Relaxed structures from a DFT study of ScCp3 adsorbed on Al/Sc-terminated Al3Sc(111) precovered with 6.9 CH3 per nm²

They can include metastable forms and reference structures, such as a clean host or a free molecule. Learned potentials proposed many of the starting structures, and made any amorphous part.

A slab (Al84C29H57Sc29), relaxed in rev-vdW-DF2 with the first 56 atoms held:
199
Lattice="15.3199 0 0 -7.66 13.2674 0 0 0 30" pbc="T T F"
Sc 0 0 6
Al 7.66 0 6
Al 2.736 0.948 6
Al 10.396 0.948 6
Sc 5.471 1.895 6
Al 13.131 1.895 6
Al 0.547 2.843 6
Al 8.207 2.843 6
Al 3.283 3.791 6
Sc 10.943 3.791 6
Al -1.641 4.738 6
Al 6.019 4.738 6
Sc 1.094 5.686 6
Al 8.754 5.686 6
Al -3.83 6.634 6
Al 3.83 6.634 6
Al -1.094 7.581 6
Sc 6.566 7.581 6
Al 1.641 8.529 6
Al 9.301 8.529 6
Sc -3.283 9.477 6
Al 4.377 9.477 6
Al -0.547 10.424 6
Al 7.113 10.424 6
Al -5.471 11.372 6
Sc 2.189 11.372 6
Al -2.736 12.32 6
Al 4.924 12.32 6
Al 6.019 0.316 8.364
Al 13.678 0.316 8.364
Al 1.094 1.264 8.364
Sc 8.754 1.264 8.364
Al 3.83 2.211 8.364
Al 11.49 2.211 8.364
Sc -1.094 3.159 8.364
Al 6.566 3.159 8.364
Al 1.641 4.107 8.364
Al 9.301 4.107 8.364
Sc 4.377 5.054 8.364
Al 12.037 5.054 8.364
Al -0.547 6.002 8.364
Al 7.113 6.002 8.364
Al 2.189 6.95 8.364
Sc 9.848 6.95 8.364
Al -2.736 7.897 8.364
Al 4.924 7.897 8.364
Sc 0 8.845 8.364
Al 7.66 8.845 8.364
Al -4.924 9.793 8.364
Al 2.736 9.793 8.364
Al -2.189 10.74 8.364
Sc 5.471 10.74 8.364
Al 0.547 11.688 8.364
Al 8.207 11.688 8.364
Sc -4.377 12.636 8.364
Al 3.283 12.636 8.364
Al 7.047 1.55 10.691
Al 12.519 3.444 10.692
Al 2.669 5.34 10.692
Al 8.142 7.235 10.69
Sc 3.283 8.173 10.75
Al -1.704 9.13 10.689
Sc 8.755 10.07 10.743
Al 3.764 11.027 10.691
Sc -1.093 11.964 10.748
Al -6.084 12.924 10.691
Al 4.352 0.62 10.774
Sc 12.037 0.592 10.751
Al -0.554 1.597 10.776
Sc 2.188 2.488 10.751
Al 9.823 2.514 10.774
Al 4.917 3.492 10.775
Al -0.025 4.409 10.776
Sc 7.659 4.383 10.75
Al 10.389 5.387 10.773
Sc -2.188 6.278 10.75
Al 5.445 6.304 10.774
Al 0.541 7.283 10.776
Al -4.401 8.199 10.765
Al 6.011 9.179 10.771
Al 1.07 10.095 10.774
Al -3.836 11.076 10.768
Al 6.54 11.992 10.774
Al 1.635 12.969 10.774
Al 7.573 0.166 12.986
Al 13.043 2.06 12.99
Al 3.195 3.956 12.989
Al 8.665 5.85 12.988
Al -1.184 7.747 12.99
Al 4.287 9.642 12.986
Al -5.561 11.537 12.982
Al 2.842 0.877 13.127
Al 8.313 2.774 13.126
Al -1.535 4.668 13.127
Al -3.763 6.573 13.145
Al 3.937 6.565 13.127
Al 9.404 8.459 13.103
Al -0.441 10.354 13.123
Al 7.181 10.369 13.135
Al 5.031 12.25 13.127
Al -2.665 12.265 13.139
Sc 15.286 0.053 13.175
Al 10.463 0.89 13.155
Sc 5.437 1.948 13.175
Al 0.616 2.784 13.158
Sc 10.908 3.842 13.172
Al 6.087 4.68 13.157
Sc 1.059 5.739 13.177
Sc 6.531 7.634 13.167
Al 1.71 8.471 13.155
Sc -3.316 9.528 13.151
Sc 2.153 11.425 13.174
C 3.732 1.321 15
C 0.475 1.864 15.04
C 9.202 3.229 15
C 5.942 3.768 15.042
C -0.65 5.122 15
C 11.416 5.668 15.036
C 4.831 7.019 14.996
C 1.566 7.556 15.039
C -5.012 8.902 14.966
C 7.046 9.452 15.012
C 0.439 10.805 14.999
C -2.815 11.353 15.02
C 5.921 12.692 15.003
C 2.661 13.241 15.04
H -3.952 8.679 15.216
H 0.718 0.807 15.284
H 4.79 1.105 15.267
H 6.184 2.711 15.284
H 10.259 3.016 15.271
H 11.653 4.611 15.283
H 0.406 4.909 15.273
H 1.809 6.499 15.282
H 5.887 6.802 15.27
H 7.266 8.39 15.257
H -2.577 10.293 15.254
H 1.496 10.596 15.273
H 2.901 12.184 15.281
H 6.979 12.48 15.272
H -5.279 9.856 15.445
H 9.374 0.217 15.544
H 13.3 0.378 15.476
H 3.186 0.53 15.542
H -0.473 2.105 15.546
H 3.456 2.278 15.469
H 8.655 2.434 15.536
H 4.993 4.009 15.544
H 8.92 4.186 15.467
H -1.196 4.326 15.535
H 10.467 5.916 15.537
H -0.932 6.076 15.471
H -3.102 6.226 15.547
H 4.283 6.228 15.536
H 0.62 7.797 15.546
H 4.554 7.977 15.464
H 9.769 8.105 15.505
H 6.107 9.713 15.526
H -0.106 10.009 15.535
H 7.862 9.991 15.519
H -3.77 11.593 15.508
H 0.155 11.762 15.465
H -2.022 11.907 15.548
H 5.375 11.894 15.535
H 11.121 0.53 15.555
H 1.273 2.421 15.556
H 6.738 4.327 15.56
H 2.366 8.114 15.553
H -6.149 11.402 16.833
H 8.568 7.061 17.014
H -2.729 8.841 17.056
H 7.161 9.234 17.766
H -3.644 11.553 17.819
H 11.413 6.566 17.901
C -5.875 11.395 17.888
C 8.42 7.406 18.038
C -2.949 8.581 18.09
C 7.675 8.552 18.435
C -4.554 11.481 18.408
C -3.573 7.381 18.537
H 7.464 11.304 18.906
C 8.545 11.378 18.976
Sc -5.277 9.154 19.092
H 9.478 5.85 19.229
C 8.871 6.75 19.202
C -2.611 9.348 19.224
H -2.135 10.324 19.212
C 7.702 8.614 19.846
C -4.644 11.479 19.819
C -3.643 7.434 19.948
C -6.019 11.388 20.169
C 8.468 7.515 20.32
C -3.077 8.667 20.37
H 7.209 9.357 20.466
H -3.817 11.556 20.518
H 11.278 6.666 20.603
H -6.42 11.372 21.181
H 8.668 7.279 21.364
H -2.978 9.002 21.401

A slab (Al84C29H57Sc29), relaxed in rev-vdW-DF2 with the first 56 atoms held:
199
Lattice="15.3199 0 0 -7.66 13.2674 0 0 0 30" pbc="T T F"
Sc 0 0 6
Al 7.66 0 6
Al 2.736 0.948 6
Al 10.396 0.948 6
Sc 5.471 1.895 6
Al 13.131 1.895 6
Al 0.547 2.843 6
Al 8.207 2.843 6
Al 3.283 3.791 6
Sc 10.943 3.791 6
Al -1.641 4.738 6
Al 6.019 4.738 6
Sc 1.094 5.686 6
Al 8.754 5.686 6
Al -3.83 6.634 6
Al 3.83 6.634 6
Al -1.094 7.581 6
Sc 6.566 7.581 6
Al 1.641 8.529 6
Al 9.301 8.529 6
Sc -3.283 9.477 6
Al 4.377 9.477 6
Al -0.547 10.424 6
Al 7.113 10.424 6
Al -5.471 11.372 6
Sc 2.189 11.372 6
Al -2.736 12.32 6
Al 4.924 12.32 6
Al 6.019 0.316 8.364
Al 13.678 0.316 8.364
Al 1.094 1.264 8.364
Sc 8.754 1.264 8.364
Al 3.83 2.211 8.364
Al 11.49 2.211 8.364
Sc -1.094 3.159 8.364
Al 6.566 3.159 8.364
Al 1.641 4.107 8.364
Al 9.301 4.107 8.364
Sc 4.377 5.054 8.364
Al 12.037 5.054 8.364
Al -0.547 6.002 8.364
Al 7.113 6.002 8.364
Al 2.189 6.95 8.364
Sc 9.848 6.95 8.364
Al -2.736 7.897 8.364
Al 4.924 7.897 8.364
Sc 0 8.845 8.364
Al 7.66 8.845 8.364
Al -4.924 9.793 8.364
Al 2.736 9.793 8.364
Al -2.189 10.74 8.364
Sc 5.471 10.74 8.364
Al 0.547 11.688 8.364
Al 8.207 11.688 8.364
Sc -4.377 12.636 8.364
Al 3.283 12.636 8.364
Al 7.049 1.549 10.69
Sc 2.187 2.49 10.746
Al 12.519 3.444 10.693
Sc 7.659 4.381 10.749
Al 2.668 5.342 10.691
Al 8.14 7.234 10.69
Al -1.705 9.13 10.689
Sc 8.754 10.069 10.747
Al 3.766 11.026 10.693
Sc -1.093 11.964 10.747
Al -6.085 12.922 10.692
Al 4.352 0.62 10.767
Sc 12.038 0.591 10.751
Al -0.554 1.596 10.775
Al 9.825 2.513 10.775
Al 4.917 3.494 10.771
Al -0.026 4.409 10.776
Al 10.389 5.386 10.773
Sc -2.188 6.278 10.751
Al 5.446 6.304 10.774
Al 0.54 7.284 10.776
Al -4.403 8.197 10.768
Sc 3.283 8.173 10.751
Al 6.012 9.178 10.774
Al 1.071 10.095 10.773
Al -3.837 11.075 10.768
Al 6.541 11.99 10.777
Al 1.636 12.969 10.775
Al 7.571 0.163 12.988
Al 13.044 2.059 12.989
Al 3.194 3.956 12.985
Al 8.665 5.847 12.986
Al -1.184 7.747 12.991
Al 4.292 9.641 12.989
Al -5.558 11.536 12.987
Al 2.839 0.88 13.106
Al 8.314 2.771 13.123
Al -1.536 4.668 13.126
Al 3.936 6.564 13.125
Al 9.403 8.456 13.104
Al -0.44 10.355 13.12
Al 5.034 12.249 13.128
Al -2.667 12.265 13.139
Sc 15.287 0.052 13.177
Al 10.466 0.887 13.155
Sc 5.438 1.948 13.161
Al 0.617 2.784 13.155
Sc 10.908 3.841 13.175
Al 6.087 4.679 13.154
Sc 1.059 5.738 13.175
Al -3.759 6.571 13.152
Sc 6.53 7.632 13.172
Al 1.711 8.47 13.154
Sc -3.318 9.526 13.151
Al 7.186 10.365 13.159
Sc 2.156 11.423 13.173
C 3.727 1.332 14.972
C 0.476 1.866 15.039
C 9.201 3.22 14.995
C 5.943 3.759 15.038
C -0.648 5.12 14.998
C 11.412 5.666 15.04
C 4.825 7.013 14.997
C 1.563 7.558 15.04
C -5.02 8.892 14.969
C 7.048 9.449 15.046
C 0.449 10.8 14.998
C -2.791 11.344 15.014
C 5.925 12.699 14.999
C 2.659 13.235 15.039
H 4.788 1.132 15.237
H -3.965 8.668 15.239
H -2.617 10.269 15.235
H 0.723 0.812 15.287
H 6.195 2.702 15.275
H 10.259 3.011 15.268
H 11.66 4.611 15.284
H 0.408 4.907 15.271
H 1.805 6.502 15.283
H 5.883 6.804 15.267
H 7.295 8.391 15.281
H 1.504 10.579 15.273
H 2.904 12.178 15.279
H 6.981 12.489 15.277
H -5.293 9.85 15.437
H 9.372 0.207 15.545
H 13.301 0.386 15.469
H 3.198 0.52 15.498
H -0.472 2.105 15.545
H 3.434 2.278 15.454
H 8.659 2.423 15.532
H 4.992 3.992 15.541
H 8.917 4.175 15.465
H -1.194 4.324 15.533
H 10.46 5.901 15.54
H -0.931 6.075 15.468
H 4.282 6.216 15.532
H 0.614 7.8 15.543
H 4.541 7.968 15.466
H 9.748 8.099 15.502
H -0.105 10.005 15.527
H -3.711 11.635 15.544
H -1.945 11.835 15.52
H 0.175 11.758 15.468
H 5.38 11.903 15.535
H 11.117 0.526 15.555
H 1.271 2.43 15.554
H 6.737 4.32 15.556
H -3.117 6.231 15.561
H 2.361 8.117 15.555
H 6.101 9.686 15.552
H 7.845 10.01 15.562
H -5.699 11.7 16.682
H 5.711 0.289 17.06
H -2.107 9.15 17.068
H -4.711 8.87 17.706
C -5.62 11.917 17.748
H 2.882 0.722 17.758
H -0.454 11.49 17.943
C -2.526 9.177 18.073
C -1.834 13.248 18.098
C -5.138 13.129 18.314
C -3.901 9.029 18.41
C -1.047 12.157 18.564
H 8.854 10.083 18.694
C -6.054 11.082 18.802
Sc -3.407 11.423 19.056
C 5.265 0.628 19.218
H 4.604 1.489 19.19
C -1.792 9.303 19.27
H -0.718 9.446 19.342
C -5.238 13.019 19.719
C -4.009 9.097 19.817
C -5.785 11.742 20.021
C -1.157 12.121 19.973
C -2.705 9.298 20.348
H 2.691 0.514 20.445
H -4.921 8.997 20.397
C -2.02 13.175 20.374
H -0.661 11.424 20.641
H -5.997 11.36 21.018
H 5.358 0.146 21.398
H -2.453 9.383 21.403

A slab (Al84C29H57Sc29), relaxed in rev-vdW-DF2 with the first 56 atoms held:
199
Lattice="15.3199 0 0 -7.66 13.2674 0 0 0 30" pbc="T T F"
Sc 0 0 6
Al 7.66 0 6
Al 2.736 0.948 6
Al 10.396 0.948 6
Sc 5.471 1.895 6
Al 13.131 1.895 6
Al 0.547 2.843 6
Al 8.207 2.843 6
Al 3.283 3.791 6
Sc 10.943 3.791 6
Al -1.641 4.738 6
Al 6.019 4.738 6
Sc 1.094 5.686 6
Al 8.754 5.686 6
Al -3.83 6.634 6
Al 3.83 6.634 6
Al -1.094 7.581 6
Sc 6.566 7.581 6
Al 1.641 8.529 6
Al 9.301 8.529 6
Sc -3.283 9.477 6
Al 4.377 9.477 6
Al -0.547 10.424 6
Al 7.113 10.424 6
Al -5.471 11.372 6
Sc 2.189 11.372 6
Al -2.736 12.32 6
Al 4.924 12.32 6
Al 6.019 0.316 8.364
Al 13.678 0.316 8.364
Al 1.094 1.264 8.364
Sc 8.754 1.264 8.364
Al 3.83 2.211 8.364
Al 11.49 2.211 8.364
Sc -1.094 3.159 8.364
Al 6.566 3.159 8.364
Al 1.641 4.107 8.364
Al 9.301 4.107 8.364
Sc 4.377 5.054 8.364
Al 12.037 5.054 8.364
Al -0.547 6.002 8.364
Al 7.113 6.002 8.364
Al 2.189 6.95 8.364
Sc 9.848 6.95 8.364
Al -2.736 7.897 8.364
Al 4.924 7.897 8.364
Sc 0 8.845 8.364
Al 7.66 8.845 8.364
Al -4.924 9.793 8.364
Al 2.736 9.793 8.364
Al -2.189 10.74 8.364
Sc 5.471 10.74 8.364
Al 0.547 11.688 8.364
Al 8.207 11.688 8.364
Sc -4.377 12.636 8.364
Al 3.283 12.636 8.364
Sc 12.036 0.593 10.748
Al 7.048 1.551 10.69
Sc 2.189 2.488 10.748
Al 12.518 3.446 10.69
Al 2.671 5.341 10.69
Sc -2.189 6.279 10.749
Al 8.142 7.236 10.691
Sc 3.284 8.174 10.749
Al -1.706 9.131 10.69
Sc 8.755 10.068 10.749
Al 3.765 11.027 10.692
Sc -1.092 11.964 10.745
Al -6.085 12.922 10.691
Al 4.353 0.62 10.77
Al -0.554 1.598 10.775
Al 9.823 2.514 10.774
Al 4.918 3.493 10.773
Al -0.026 4.409 10.774
Sc 7.66 4.383 10.75
Al 10.389 5.388 10.773
Al 5.446 6.305 10.773
Al 0.541 7.284 10.773
Al -4.402 8.2 10.773
Al 6.012 9.179 10.772
Al 1.071 10.095 10.773
Al -3.836 11.075 10.771
Al 6.541 11.992 10.774
Al 1.636 12.969 10.773
Al 7.572 0.164 12.985
Al 13.041 2.061 12.985
Al 3.195 3.957 12.986
Al 8.667 5.852 12.989
Al -1.183 7.747 12.988
Al 4.29 9.642 12.987
Al -5.561 11.536 12.985
Al 2.843 0.877 13.117
Al 0.616 2.786 13.147
Al 8.313 2.773 13.123
Al -1.536 4.67 13.122
Al 3.937 6.565 13.123
Al 9.409 8.46 13.126
Al -0.438 10.355 13.119
Al 7.178 10.367 13.148
Al -2.665 12.263 13.137
Al 5.03 12.252 13.121
Sc 15.284 0.054 13.178
Al 10.464 0.889 13.152
Sc 5.436 1.947 13.17
Sc 10.908 3.843 13.171
Al 6.087 4.679 13.154
Sc 1.06 5.739 13.17
Al -3.761 6.577 13.154
Sc 6.532 7.633 13.169
Al 1.711 8.471 13.152
Sc -3.315 9.53 13.164
Sc 2.154 11.424 13.172
C 3.736 1.331 14.991
C 0.463 1.875 15.024
C 9.203 3.222 14.996
C 5.943 3.765 15.04
C -0.644 5.117 14.994
C 11.417 5.663 15.04
C 4.825 7.017 14.996
C 1.567 7.558 15.038
C -5.025 8.909 15.006
C 7.047 9.444 15.031
C 0.445 10.807 14.994
C -2.799 11.336 15.013
C 5.914 12.712 14.987
C 2.66 13.241 15.037
H 0.7 0.822 15.286
H 4.786 1.099 15.27
H 6.18 2.706 15.28
H 10.26 3.011 15.266
H 11.657 4.605 15.28
H 0.413 4.902 15.264
H 1.806 6.5 15.279
H 5.881 6.8 15.267
H 7.276 8.385 15.276
H -3.965 8.703 15.272
H -2.553 10.279 15.255
H 1.501 10.595 15.267
H 2.906 12.185 15.278
H 6.967 12.505 15.275
H 9.371 0.212 15.54
H 13.289 0.399 15.457
H 3.164 0.543 15.509
H -0.482 2.124 15.532
H 3.461 2.288 15.461
H 1.264 2.431 15.54
H 8.658 2.426 15.531
H 4.996 4.012 15.543
H 8.92 4.178 15.464
H -1.19 4.321 15.53
H 10.469 5.906 15.543
H -0.924 6.073 15.464
H 4.276 6.224 15.532
H 0.619 7.802 15.542
H 4.547 7.975 15.463
H 9.753 8.111 15.543
H 6.11 9.707 15.546
H -5.311 9.865 15.471
H -0.101 10.011 15.53
H 7.865 9.994 15.522
H -3.752 11.57 15.51
H 0.162 11.762 15.463
H -2.009 11.894 15.541
H 5.368 11.917 15.524
H 11.117 0.534 15.552
H 6.745 4.319 15.555
H -3.102 6.219 15.555
H 2.367 8.115 15.553
H -5.535 12.017 16.696
C -6.193 12.442 17.451
H 7.489 10.915 17.572
H -3.395 12.932 17.626
H -3.611 10.258 17.81
C 7.911 11.861 17.908
H 2.462 1.105 17.999
C 1.645 0.401 18.134
C -3.384 12.354 18.546
C -3.521 10.953 18.643
C 7.326 12.748 18.835
C 0.542 0.574 19.012
H 6.397 12.584 19.374
H 0.381 1.426 19.67
Sc -5.666 11.816 19.817
C -3.316 12.882 19.854
C -3.468 10.601 20.02
H 4.444 0.667 20.116
H 6.886 10.323 20.197
H -3.5 9.59 20.414
H 9.018 8.749 20.665
C 7.72 10.566 20.848
C -3.339 11.793 20.769
C 8.846 9.734 21.096
C 7.878 11.747 21.607
H 7.187 12.584 21.652
H -3.252 11.872 21.849
C -5.652 10.383 22.044
C -6.221 11.642 22.329
H -4.713 10.005 22.436
H -5.821 12.386 23.016

A slab (Al84C29H57Sc29, net moment 0.3 μB), relaxed in rev-vdW-DF2 with the first 56 atoms held:
199
Lattice="15.3199 0 0 -7.66 13.2674 0 0 0 30" pbc="T T F"
Sc 0 0 6
Al 7.66 0 6
Al 2.736 0.948 6
Al 10.396 0.948 6
Sc 5.471 1.895 6
Al 13.131 1.895 6
Al 0.547 2.843 6
Al 8.207 2.843 6
Al 3.283 3.791 6
Sc 10.943 3.791 6
Al -1.641 4.738 6
Al 6.019 4.738 6
Sc 1.094 5.686 6
Al 8.754 5.686 6
Al -3.83 6.634 6
Al 3.83 6.634 6
Al -1.094 7.581 6
Sc 6.566 7.581 6
Al 1.641 8.529 6
Al 9.301 8.529 6
Sc -3.283 9.477 6
Al 4.377 9.477 6
Al -0.547 10.424 6
Al 7.113 10.424 6
Al -5.471 11.372 6
Sc 2.189 11.372 6
Al -2.736 12.32 6
Al 4.924 12.32 6
Al 6.019 0.316 8.364
Al 13.678 0.316 8.364
Al 1.094 1.264 8.364
Sc 8.754 1.264 8.364
Al 3.83 2.211 8.364
Al 11.49 2.211 8.364
Sc -1.094 3.159 8.364
Al 6.566 3.159 8.364
Al 1.641 4.107 8.364
Al 9.301 4.107 8.364
Sc 4.377 5.054 8.364
Al 12.037 5.054 8.364
Al -0.547 6.002 8.364
Al 7.113 6.002 8.364
Al 2.189 6.95 8.364
Sc 9.848 6.95 8.364
Al -2.736 7.897 8.364
Al 4.924 7.897 8.364
Sc 0 8.845 8.364
Al 7.66 8.845 8.364
Al -4.924 9.793 8.364
Al 2.736 9.793 8.364
Al -2.189 10.74 8.364
Sc 5.471 10.74 8.364
Al 0.547 11.688 8.364
Al 8.207 11.688 8.364
Sc -4.377 12.636 8.364
Al 3.283 12.636 8.364
Sc 12.076 0.639 10.734
Al 7.112 1.514 10.742
Al -0.524 1.584 10.742
Sc 2.193 2.496 10.736
Al 2.683 5.357 10.676
Al 8.147 7.228 10.703
Al 1.127 10.149 10.711
Sc 8.716 10.074 10.749
Al 3.757 11.064 10.691
Sc -1.113 11.993 10.677
Al -6.074 12.916 10.675
Al 4.365 0.631 10.752
Al 9.849 2.49 10.799
Al 4.927 3.491 10.774
Al 12.543 3.475 10.756
Al -0.011 4.438 10.758
Sc 7.672 4.362 10.752
Al 10.404 5.361 10.799
Sc -2.172 6.338 10.798
Al 5.453 6.306 10.765
Al 0.568 7.336 10.78
Al -4.395 8.231 10.788
Sc 3.28 8.18 10.754
Al -1.659 9.178 10.786
Al 5.976 9.183 10.783
Al -3.844 11.058 10.778
Al 6.497 11.992 10.791
Al 1.647 12.91 10.772
Al 10.346 0.723 13
Al 3.199 3.95 12.958
Al 8.668 5.83 13.004
Al 4.136 9.729 12.986
Al -0.309 10.489 12.972
Al -5.559 11.522 12.971
Sc 15.275 0.03 13.122
Al 2.854 0.87 13.08
Al 13.06 2.023 13.061
Al 8.304 2.719 13.14
Al 0.601 2.757 13.102
Al -1.496 4.734 13.082
Al 6.075 4.664 13.127
Sc 1.111 5.761 13.121
Al 11.459 6.544 13.131
Al 3.938 6.572 13.091
Al -1.139 7.747 13.103
Al 9.383 8.489 13.144
Al 7.116 10.365 13.104
Al -2.676 12.25 13.087
Al 7.65 0.007 13.169
Sc 5.457 1.905 13.15
Sc 10.902 3.785 13.241
Sc 6.513 7.635 13.159
Sc -3.295 9.529 13.226
Al 1.665 8.581 13.287
Al 4.874 12.343 13.281
Sc 2.115 11.455 14.318
C 3.759 1.324 14.948
C 0.595 1.787 14.983
C 12.319 2.379 15.003
C 5.859 3.785 15.013
C -0.533 4.913 14.962
C 4.834 6.982 14.97
C 1.627 7.354 15.036
C 10.032 9.129 15.034
C 6.863 9.434 14.983
C -2.801 11.461 15.026
C 6.063 12.595 15.027
C 9.011 3.159 15.067
H 0.547 4.696 15.12
C 11.346 5.779 15.072
C -1.694 8.219 15.051
H 7.167 12.456 15.127
H 0.896 0.737 15.18
H 4.81 1.088 15.219
H 1.919 6.283 15.152
H 5.892 6.781 15.244
H 6.117 2.74 15.28
H 7.248 8.431 15.266
H 9.502 10.044 15.339
H 11.665 1.583 15.392
H 3.506 2.284 15.424
H 1.412 2.37 15.434
H 11.934 3.347 15.369
H -1.01 4.048 15.444
H 10.677 4.946 15.351
H -2.7 8.552 15.353
H -4.255 9.28 15.39
H 5.858 9.546 15.415
H -2.451 10.489 15.401
H -2.052 12.174 15.411
H 3.197 0.542 15.486
H 13.274 2.298 15.544
H 8.389 2.359 15.505
H 10.017 2.941 15.451
H 4.883 4.004 15.47
H 8.67 4.11 15.505
H 4.296 6.168 15.484
H 4.535 7.923 15.455
H -0.971 8.928 15.482
H 7.524 10.116 15.539
H -3.76 11.692 15.513
H 13.455 0.209 15.627
H -0.296 1.98 15.595
H 6.614 4.374 15.558
H -3.013 5.614 15.579
H -0.773 5.784 15.585
H 10.861 6.64 15.56
H -1.61 7.271 15.599
H 0.713 7.501 15.629
H 2.446 7.87 15.557
H 5.684 11.708 15.555
H 9.655 8.301 15.66
H 9.244 0.465 16.277
H 6.84 0.783 16.323
H -0.22 11.665 16.277
C 1.594 10.381 16.532
C 0.85 11.593 16.465
C 3.103 12.11 16.545
C 1.799 12.683 16.474
H 1.164 9.386 16.576
C 2.974 10.702 16.576
H 4.028 12.673 16.599
H 3.79 9.988 16.671
C 6.757 0.828 17.411
H 8.156 2.493 17.947
H -2.376 12.468 17.858
C -1.712 13.252 18.218
C 7.46 1.718 18.265
Sc 0.636 12.719 18.76
H 1.967 9.884 19.194
H 3.663 11.97 19.257
C 6.152 0.355 19.571
C 7.085 1.426 19.6
C 1.832 10.797 19.766
C 2.725 11.896 19.799
H -1.986 13.167 20.435
H 7.448 1.935 20.49
C 0.729 11.101 20.609
C 2.177 12.883 20.664
H -0.124 10.453 20.805
H 10.289 0.575 20.907
C 0.953 12.381 21.176
H 0.293 12.897 21.868
